According to BEEF-vdW, rhombohedral Ru₅Ni [R32] (remark: doubtful: it includes the strain energy of another functional's geometry) has an energy of formation of 0.07 eV/atom. According to PBEsol, Cd3MgZn2Se5Te [Cm] has an energy of formation of -0.65 eV/atom. According to PBEsol, tetragonal Ti₂IrGe₂ [P4/mnc] has an energy of formation of -0.70 eV/atom. According to r²SCAN, orthorhombic La₃Pt₄Cd₄ [Immm] has an energy of formation of -0.87 eV/atom. At the AM05 level, trigonal Ti₃MoRh₂ [P-3m1] (remark: doubtful: it includes the strain energy of another functional's geometry) shows an energy of formation of -0.65 eV/atom. According to PBEsol, trigonal Cu₂TiF₆ [P-31m] has an energy of formation of -2.28 eV/atom. According to MS0, trigonal RaCa₂As₂ [P-3m1] (remark: doubtful: it includes the strain energy of another functional's geometry) has an energy of formation of -1.21 eV/atom. According to SevenNet-0 (machine-learned potential), hexagonal ZrCoC [P-62m] has an energy of formation of -0.30 eV/atom. According to HSE06, monoclinic CuAgZnSiS₂Te₂ [C2] has an energy of formation of -0.39 eV/atom. According to r²SCAN+D3(BJ)-ATM+SOC, orthorhombic In₄AlAsSb₄ [Imm2] (remark: doubtful: it includes the strain energy of another functional's geometry) has an energy of formation of -0.24 eV/atom. At the MACE-MPA-0 (machine-learned potential) level, orthorhombic KNi₂Sb₂P₂ [Immm] shows an energy of formation of -0.25 eV/atom. At the MS-B86bl level, an isolated sheet of monoclinic Zr₂Se₃Te [C2/m] (1 layer) (remark: doubtful: it includes the strain energy of another functional's geometry) shows an energy of formation of -1.26 eV/atom.